Simulation summary

Within DFT-LDA, Mo$_3$S$_4$Se$_2$ (Cm, No. 8) (remark: doubtful: it includes the strain energy of another functional's geometry) is found to have a formation enthalpy of -0.97 eV atom⁻¹.
Within DFT (PBEsol), the (001) monoclinic GaAlO$_3$ surface (C2/m, No. 12) (film thickness 11.1 Å) is found to have an E$_{vac}$ − E$_{CBM}$ of 4.82 eV.